At the rVV10 level, C2H3N5O2 (P2_12_12_1, #19) shows a heat of formation of 0.03 eV per atom.
According to HSE, Cd2OSe (I-42d) (at 2 GPa) has a unit-cell edge length a of 5.600 Å, a cell length c of 10.84 Å, a crystallographic density Dx of 6.248 g cm⁻³, a nearest-neighbor distance averaged over all atoms of 2.311 Å, a distance from oxygen to the closest atom in its first coordination shell of 2.205 Å and a largest O–ligand distance in the first coordination shell of 2.205 Å.
According to r²SCAN, CsCl-type CoSi (Pm-3m, #221) ((111)-layered antiferromagnetic order) has a calculated bandgap energy of 0.00 eV.
At the r²SCAN level, Ca2ZrPbO6 (P2_1/c, #14) shows a heat of formation of -2.81 eV per atom.
According to PET-MAD-S 1.6 (machine-learned potential), VRu2Ga (Pm-3m, #221) has a GH of 102.4 GPa, a Young's modulus E in the Hill approximation of 263.8 GPa, a max. Γ phonon freq. (computed cell) of 345.5 1/cm, an E − E(Fm-3m ordering) of 57.84 meV/atom, a νH of 0.288 and a polycrystalline longitudinal sound velocity of 5.875 km/s.
At the r²SCAN level, Ru2Al3 (I4/mmm) (-0.5% biaxial strain in the (001) plane) shows an atomic volume of 13.4 Å^3/atom.
At the rVV10 level, Ti2SiSbTe2 (P-4m2) (on the lattice of Ti2SiAsTe2) shows a density of states within about 0.2 eV of the Fermi energy of 0.458 states/eV per atom, a GH of 36.58 GPa, a Young's modulus E in the Hill approximation of 92.97 GPa, a C11 of 183.3 GPa, a C12 of 83.55 GPa and a C13 of 33.75 GPa.
According to HSE, TlIF6 (R-3m) (on the lattice of CsIF6) has a calculated minimum direct band gap of 4.879 eV and a median energy of optical excitations of 9.210 eV.